Calculated properties

Q: What does HSE06 hybrid DFT give for O$_6$PbSnSr$_2$ [Fm$\bar{3}$m]?
A: The theoretical E$_g$^dir is 1.369 eV.

Task: estimate the PET-MAD-S 1.6 (machine-learned potential) result for vanadium carbide [P6$_3$/mmc] (initial structure: wurtzite).
Answer: relative energy (rocksalt phase = 0) 59.00 meV per atom

Q: What does GFN1-xTB (tight binding) give for GaB5N6 [P-62m] (-1.6% biaxial strain in the (11-20) plane) (remark: doubtful: it relaxed to a cell whose proportions differ from the given one's by over 8%)?
A: The electron band mass is 1.22 m0.

Task: estimate the WC result for CrFeNiPt [P4mm] (same cell size and shape as MoFePtNi).
Answer: magnetic moment per atom 0.94 μB per atom